Simulation summary

r2SCAN+rVV10 predicts that a P6₃/mmc Ho(0001)/P6/mmm ZrB₂(10-11) stack has a work of separation of 3.22 J/m², a shortest distance across of 2.56 Å and a contact potential of -0.81 eV.
r2SCAN predicts that Ga substituting for Si at the NiSi₂(110)/Si(110) interface (1.59×10¹⁴ cm⁻²) (remark: an idealized interface; this method failed its lab check) has an electron barrier of 0.34 eV and a hole barrier of 0.44 eV.
r2SCAN with HSE06 band edges gives ScCu on InGaAs2(001) (remark: this method failed its lab check) an electron barrier of -0.48 eV and a hole barrier of 1.00 eV.
r2SCAN+rVV10 predicts that Cmcm ScSi(111) on F-43m SiC(110) has a shortest distance across of 2.17 Å and an interface dipole of -1.02 eV.
r2SCAN+rVV10 with HSE06 band edges gives F-43m AlSb(110) covered by Fdd2 Au₂O₃(010) a valence offset (film less substrate) of -0.58 eV and a conduction offset (film less substrate) of 0.36 eV.
r2SCAN+rVV10 gives a P4/nmm LaOCl(001)/Fm-3m VN(100) stack (remark: an idealized interface; this method failed its lab check) an inverse interface capacitance with relaxed ions of 1.3 m²/F and an added equivalent oxide thickness with relaxed ions of 0.5 Å.
r2SCAN+rVV10 predicts that Ag(111) on MgCO3(10−14) (calcite structure) (remark: this method failed a lab check: a work of adhesion's change between two substrates) has a work of separation of 0.43 J/m², a work of adhesion (at most twice the metal's surface energy) of 0.43 J/m² and a contact angle of 131 degrees.
r2SCAN with hybrid band edges predicts that the GaN–Dy₀.₈Zr₀.₂O₁.₆ interface (remark: a learned potential made the glass; 4f levels left out) has a hole barrier of 1.181 eV.